DFT results

Within HSE06 (on a learned potential's structures, which DFT didn't relax again where its forces were small, with any size correction from that potential's own relaxations, and in HSE06's lattice), Na2NiF4 in Pbam (ion: F, by: vacancy, directions: 1) is found to have a HSE06 migration energy for vacancy-mediated F diffusion along the most favorable pathway of 0.459 eV. AgMgF3 in R-3c was studied in a search for hops corrected in HSE06 (with a learned potential, which alone relaxed some or all structures), where its HSE06 migration energy for vacancy-mediated F diffusion along the most favorable pathway equals 0.411 eV.